Q: What does HSE06 ΔSCF on r2SCAN geometries give for the hydrogen–fluorine complex (H_i–F_O) in wurtzite beryllia (P63mc) (charge -2, atom: O with 3 Be at 1.57 to 1.58 Å, 3.7 Å from the defect) (remark: such values missed their lab check)?
A: The ΔBE(O 1s) vs. defect-free bulk is -2.12 eV.

Task: estimate the HSE result for P on N's site next to interstitial Be in wurtzite GaN (P63mc) (charge +1, spin 1/2, about Cs symmetry, nucleus: P with 1 Be at 2.09 Å and 4 Ga at 2.24 to 2.26 Å, part of the defect, 2.09 Å from the atom with the most spin) (remark: this charge is never the stable one; the isotropic part lacks core polarization).
Answer: isotropic hfcc a(³¹P) 55.6 MHz and ³¹P dipolar HFC A_dip (A∥ = A_iso + 2A_dip) 6.97 MHz

Q: What does rev-vdW-DF2 give for the band of the Sn-O stretch of OH bonded to Sn (one mode per cell) at the reacting site after the step O-SnMe3* + H2O → O-SnMe2(OH)* + CH4 (earlier: SnMe4 binds at O-H and loses Me as CH4) on amorphous InGaZnO4 with a surface OH density of 6.9 nm⁻² (lateral cell size 1.2 nm²) (remark: such values missed their lab check in r2SCAN+rVV10; one small patch, and a learned potential made the glass; the product may have lower forms)?
A: The harmonic frequency is 564 1/cm.

Task: estimate the r2SCAN+rVV10 result for the band of the bend of OH bonded to Si (mixed with the Si-O stretch of OH bonded to Si; motion of the slab's own bonds; the lower in wavenumber of 2 such; one mode per cell) at the reacting site after the step O-H* + Si(nPr)(OMe)3 → O-Si(OMe)3* + C3H8 on amorphous SiO2 with a surface OH density of 4.1 nm⁻² (lateral cell size 1.5 nm²) (remark: such values missed their lab check in r2SCAN+rVV10; one small patch, and a learned potential made the glass; the product may have lower forms).
Answer: harmonic frequency 1064 1/cm

Q: What does r2SCAN+rVV10 give for the band of the bend of OH bonded to two Hf (the lower in wavenumber of 2 such; 2 modes per cell) at the reacting site before the step O-H* + SiH3(NSi2H6) → O-SiH3* + disilazane on hydroxylated m-HfO2(-111) with 2.3 terminal and 2.3 bridging OH groups per nm² (lateral cell size 1.3 nm²) (remark: such values missed their lab check in r2SCAN+rVV10)?
A: The harmonic freq. (intensity-weighted avg.) is 936 1/cm and the harmonic band position after H → D exchange is 679 1/cm.

Task: estimate the PBEsol on HSE06 geometries result for a selenium substitutional on nitrogen (Se_N) in beta-silicon nitride (P63/m) (charge -2, spin 1/2, on the N site with 3 Si at a mean 1.74 Å, about C1 symmetry, nucleus: Si with 4 N at 1.69 to 1.75 Å, 5.53 Å from the atom with the most spin) (remark: this charge is never the stable one).
Answer: spin-up minus spin-down electron count in the atom's Voronoi cell 0.006 electrons

Q: What does HSE06 on r2SCAN geometries give for an In atom (bonded to 6 O; 3.26 Å from the defect) at interstitial H (charge -1; as a hydroxyl; nearest metals Ga at 2.4 Å, In at 2.7 Å, In at 2.7 Å, In at 2.9 Å and In at 3.1 Å) in amorphous In-Ga-Zn-O (In:Ga:Zn = 4:1:1) (remark: such values missed their lab check, which had only other elements; a learned potential made the glass; metals trap two of the electrons, and in HSE06 such forms are almost never as stable as charge +1; includes a lasting rearrangement of the glass)?
A: The ¹¹⁵In C_Q is 126 MHz.

Q: What does B3LYP-D4/C-PCM give for the Zr–O cleavage reaction Zr(OSiH3)2(OH)–OSiH3 + H2O2 in water (zirconium silicate cluster model, O–O bond unbroken) (3 additional explicit water molecules, 1 M etchant, pathway in which the metal first binds the incoming group) (remark: this method missed its lab check; the metal has fewer neighbors than in many solids, so may react far more easily than its film; the metal may hold too few waters; ωB97M-V's barriers on metals are below measured ones; forms with a further bridge, which can be much lower, were left out)?
A: The ΔG(lower → upper point) at T = 25 °C using the barrier-determining pair from ωB97M-V is 41.7 kJ/mol.

Q: What does r2SCAN on HSE06 geometries give for Si on As's site next to a vacancy of As in zinc-blende GaAs (F-43m) (charge +1, spin 1/2, about Cs symmetry, nucleus: Ga with 4 As at 2.45 to 2.48 Å, 4.03 Å from the atom with the most spin) (remark: this charge is never the stable one)?
A: The spin-up minus spin-down electron count in the atom's Voronoi cell is 0.017 electrons.

Task: estimate the r2SCAN+rVV10 result for the reaction In-O + H2 → In-H + H-O of one molecule with one In-O bond in glassy In2O3 (one scissile bond of 2.13 Å picked for a low-energy TS, attacked In centre bearing 5 O, departing O bearing 4 In at 102°, 112° and 141° to the scissile bond) (remark: a learned potential made the glass).
Answer: calculated zone-centre energy gap of the cell prior to the molecule's arrival 1.18 eV and calculated band gap E_g of the simulation cell (Γ point, pre-reactive complex) 1.13 eV

Q: What does HSE06 on r2SCAN geometries give for a Ga atom (with a share of the trapped electrons; neighbours O at 1.88, 1.91, 2.04 and 2.12 Å; nearest metal In at 2.75 Å; 2.75 Å from the defect) at interstitial H (charge -1; as a hydroxyl; nearest metals Zn at 2.4 Å, Zn at 2.4 Å, Zn at 2.4 Å, Ga at 2.6 Å and In at 2.7 Å) in amorphous In-Ga-Zn oxide (In:Ga:Zn = 5:1:6) (remark: such values missed their lab check; a learned potential made the glass; it may ionize in a larger cell; metals trap two of the electrons, and in HSE06 such forms are almost never as stable as charge +1; includes a lasting rearrangement of the glass)?
A: The C_Q(⁷¹Ga) is 11.9 MHz and the quadrupolar asymmetry parameter η_Q is 0.68.

Task: estimate the r²SCAN result for the silicon–nitrogen complex (Si_Y–N_O) in bixbyite yttria (charge +3, C1 symmetry, atom: the defect's N, with 1 O, 1 Si and 1 Y as neighbours).
Answer: largest wavenumber from the one-atom partial Hessian (rest of the lattice frozen) 748 1/cm, second-highest vibrational wavenumber from the single-atom partial Hessian (all other atoms frozen) 653 1/cm and ν̃_E (softest axis, all other atoms fixed) 319 1/cm

Q: What does r2SCAN+rVV10 give for the band of the Hf-Cl stretch of Cl bonded to Hf (2 modes per cell) at the reacting site after the step O-H* + HfCl4 → O-HfCl3* + HCl on hydroxylated monoclinic ZrO2(001) slab carrying 7.5 bridging OH groups per square nanometer (lateral cell size 1.1 nm²) (remark: such values missed their lab check in r2SCAN+rVV10; the product may have lower forms; less sure, as it couples to atoms that were held)?
A: The harmonic freq. (intensity-weighted avg.) is 323 1/cm and the harmonic band position after H → D exchange is 325 1/cm.

Task: estimate the HSE result for a bromine substitutional on fluorine (Br_F) in alpha-aluminium fluoride (R-3c) (remark: a charge may not be stable; the carriers may be the host's own).
Answer: q_max (stable charge states) 3 e

Q: What does r2SCAN+rVV10 give for the reaction Si-O + H2S → Si-SH + H-O of one molecule with one Si-O bond in low-k organosilicate glass (SiCOH) with a 1:3 CH3:Si ratio (Si30C10O55H30 supercell) (post-reaction structure for one scissile bond (1.63 Å, chosen for a low TS), attacked Si center bound to 4 O, leaving-group O to 2 Si at 126° to the scissile bond) (remark: the glass is a bond-switching model)?
A: The Si(attacked)–O(leaving) distance is 2.54 Å, the r(Si_attacked–S_molecule) is 2.12 Å, the S–H distance (S from the molecule, H the transferred atom) is 2.44 Å and the distance between the leaving-group oxygen and the transferring hydrogen is 0.97 Å.

Q: What does r2SCAN on HSE06 geometries give for the zirconium–lithium complex (Zr_Ga–Li_Ga) in monoclinic gallium(III) oxide (charge +1, spin 1, on the Ga site with 4 O at a mean 1.84 Å and the Ga site with 6 O at a mean 2.00 Å, about C1 symmetry, nucleus: Ga with 4 O at 1.81 to 1.89 Å, 3.54 Å from the atom with the most spin) (remark: the sign means little, as η is near 1)?
A: The C_Q(⁶⁹Ga) is -21.7 MHz.

Q: What does optB88-vdW//rev-vdW-DF2 give for the reaction C2H4* + O* → CH2CH* + OH* on the Ir(100) surface (remark: the same calculation in rev-vdW-DF2 missed its lab check)?
A: The E_act vs. separately adsorbed reactants is 1.02 eV.

Q: What does HSE06+D3(BJ) give for a Se vacancy with added F near the interface of amorphous Al2O3 on monolayer WSe2 (d = 1.6 Å from interface 1 into ML WSe2) (remark: one site in one model; includes a wider rearrangement of the stack; this method missed its lab check)?
A: The ε(+1/-1) − E_VBM (monolayer WSe2) is 0.29 eV and the ε(-1/-2) − E_VBM (monolayer WSe2) is 1.44 eV.

Task: estimate the rev-vdW-DF2//r2SCAN+rVV10 result for the removal of one surface atom as H2O(g) on fluorinated α-Al2O3(0001), with 15.3 bridging F per nm², after adsorbing 4.4 HF per nm² (1.37 nm² cell) (remark: not checked against measurements; a rebuilt layer, which a real surface needn't reach; an upper bound).
Answer: energy of removal at the most favourable site found, using surface ligands where any are needed 1.47 eV

Q: What does HSE06+D3(BJ)//r2SCAN+rVV10 give for a single Re adatom on bare AlN(10-10) (remark: the same calculation in r2SCAN+rVV10 missed its lab check on metal adatoms; functionals disagree on its spin)?
A: The E_b of the adatom relative to the free atom (negative = bound) is -2.537 eV.

Q: What does r²SCAN give for Co on Al's site in rhombohedral LaAlO3 (R-3c) (charge 0, atom: Al with 6 O at 1.89 to 1.91 Å, 3.8 Å from the defect)?
A: The ground-state q_Bader(Al) is 2.52 e and the Al Bader charge variation ΔQ with respect to the perfect lattice is 0.00 e.

Q: What does r2SCAN with a full core hole give for an O atom (neighbours Ga at 1.84 Å (which has 4 O), Zn at 1.92 Å (5 O), Zn at 2.02 Å (4 O), Zn at 2.18 Å (4 O)) in non-crystalline Ga-Zn oxide of metal composition Ga:Zn = 2:1 (sample 6, generated by quenching, no defect introduced, smeared by 1 eV, energy axis anchored to the peak position measured for ZnO) (remark: such values missed their lab check; a learned potential made the glass)?
A: The 5th peak energy in O K-XANES (of 5 peaks) is 545.5 eV.

Q: What does RPBE-D3//r2SCAN+rVV10 give for HNMe2 adsorbed on bare rutile GeO2(110) (adsorbed as the whole molecule, 0.93 per square nanometre) (remark: depends on the slab's thickness)?
A: The adsorption energy (negative if bound) is -1.96 eV.

Task: estimate the B3LYP-D4/C-PCM result for the first transition state in the aqueous cleavage of the Ge-O bond of Ge(OH)F2-OSiH3 (a cluster model of SiGe's oxide) by F⁻ (3 further explicit waters, etchant at 1 mol/L, associative path; at this point: Ge-O forms).
Answer: r(Ge–O_leaving) 1.736 Å, imaginary frequency magnitude 32 1/cm, bond-forming Ge–O distance 3.485 Å and angle between the forming bond and the leaving-group bond 69 degrees

Q: What does ωB97M-V/C-PCM//B3LYP-D4 give for the aqueous cleavage of the Si-N bond of SiF3-N(SiH3)2 (a cluster model of silicon nitride) by F⁻ (4 further explicit waters, etchant at 1 mol/L, associative path) (remark: this method missed its lab check; the change with temperature is unreliable; ωB97M-V's Si-N barriers are far below those from measured etch rates)?
A: The log10 of the Eyring rate constant per bond (s⁻¹) at 80 °C and 1 M etchant is 3.8.

Q: What does r2SCAN on r2SCAN+rVV10 geometries give for a surface Ta atom (bonded to 5 O, and to O of the adsorbate; 1.9 Å below the adsorbate-free surface's top heavy atom) beside intact adsorbed MoO2Cl2 on amorphous Ta2O5 with 4.7 OH per nm² (coverage 0.79 per nm²) (remark: one small patch, and a learned potential made the glass; the surface is metastable, as it has a lower form)?
A: The ground-state partial charge on Ta from Bader analysis is 2.94 e and the Ta Bader charge (core-hole state, incl. hole charge) is 2.83 e.

Q: What does ωB97X-D3(BJ) give for the reaction of ReCl5 with HCOOH to form Re(HCOO)Cl4 and HCl in the gas phase?
A: The Re–O internuclear separation for the new bond in the first-listed product is 2.11 Å, the first-product Mayer bond order for the newly created Re–O bond is 1.15, the Hirshfeld charge q(Re) in the first product is 0.50 e, the d(H–Cl) of the new bond in the second product is 1.28 Å and the Mayer bond index for the H-Cl bond formed in the second product is 0.99.

Task: estimate the HSE06 on r2SCAN+rVV10 geometries result for Be-substituted polar orthorhombic Hf0.5Zr0.5O2 with Be on 3.12% of cation sites and 1.56% of the O sites vacant to compensate it (Zr16Hf15BeO63 SQS supercell, one configuration, matched to the polar phase's (001) plane at 0% biaxial strain, own lowest-energy orientation) (remark: not checked against measurements).
Answer: highest occupied electronic level measured from that of the polar Pca2_1 film, with energies lined up at the anions 0.00 eV and ΔE_CBM vs polar Pca21 film (anion alignment) 0.00 eV

Task: estimate the ωB97M-V//ωB97X-D3(BJ) result for the gas-phase ion-pair formation e⁻ + NbCl4(OtBu) → NbCl4⁻ + OtBu⁺ (rearranged) + e⁻ (remark: not checked against measurements).
Answer: thermodynamic threshold energy at 0 K 6.48 eV

Task: estimate the r²SCAN result for the silicon–scandium complex (Si_C–Sc_Si) in 4H-silicon carbide (4H polytype, charge +3, Cs symmetry, local vibrational mode: the 2nd highest of 3, mostly of atoms other than the defect's Si, in a phonon gap).
Answer: kinetic energy fraction of the mode localized on a C neighbor at 1.88 Å from the defect Si 0.33, normalised kinetic energy distribution (KED) weight of the C atom contributing more to the mode out of 2 nearby 0.21, kinetic energy fraction of the mode localized on a C neighbor at 1.89 Å from the defect Si 0.10, modal kinetic energy fraction (one Si at 2.44 Å from the defect Si) 0.05 and mode kinetic energy fraction on the smaller contributor of 2 nearby C atoms 0.03

Q: What does r2SCAN ΔSCF on r2SCAN+rVV10 geometries give for a Si atom (in C4H11NSi; bonded to 2 H and N, and to 3 Mo of the surface) of reacted SiH3(NEt2) (split into C4H11NSi (on Mo) and 2 × H (on Mo)) on clean (110) surface of molybdenum (surface concentration Γ = 0.89 nm⁻²) (remark: not checked against measurements; other products may be lower)?
A: The core-level Si 2p3/2 binding-energy shift (relative to Si bonded to 3 H and N in gaseous SiH3(NEt2), after adding the adsorbate-free surface's work function) is -1.82 eV, the initial-state part of the Si 2p3/2 shift (relative to Si bonded to 3 H and N in gaseous SiH3(NEt2), after adding the adsorbate-free surface's work function) is 1.36 eV and the final-state (screening) part of the Si 2p3/2 shift (relative to Si bonded to 3 H and N in gaseous SiH3(NEt2), after adding the adsorbate-free surface's work function) is -3.18 eV.

Q: What does GGA-PBEsol give for polar orthorhombic (Pca21) HfO2 with Sc on 3.12% of the cation sites and P on 3.12% of the cation sites (no applied stress, one SQS realization with cell contents Hf30ScPO64)?
A: The mean static k value at fixed strain is 22.7, the clamped static relative permittivity along a (long axis) is 20.0, the b-axis static k value at fixed strain is 24.2 and the static dielectric constant along the polar c axis at fixed strain is 23.9.